Simulation summary

compound; symmetry; method; isochoric specific heat at 298 K [J/(g K)]
BaFe2(PO4)2; P1; r2SCAN+U; 0.512
Hg2GeSiP4; I-4, #82; r2SCAN; 0.279
RhTeCl; C2/m; r2SCAN+rVV10; 0.265
Li5AlO4; Pmmn; r2SCAN; 1.36
tantalum oxytrifluoride; Cmcm, #63; r2SCAN+rVV10; 0.391
MgNi3F8; R-3m; r2SCAN+U+rVV10; 0.699
CaZn2P2; P-3m1, #164; r2SCAN; 0.491
KGaPH; P3m1, #156; r2SCAN; 0.534